[r2SCAN+rVV10] cubic LaPt (Fm-3m): volume = 26.6 Å³ per atom